First-principles data

- HfTaNbC3 (#12), partner: Cu(111), face: (1 0 -1): a learned potential, on a structure that it relaxed and DFT didn't work of adhesion to Cu(111) by a learned potential, on a structure that it relaxed and DFT didn't 2.44 J/m², wetting ratio with Cu(111) by a learned potential, on a structure that it relaxed and DFT didn't 0.68, energy of the interface with Cu(111) by a learned potential, on a structure that it relaxed and DFT didn't 1.42 J/m²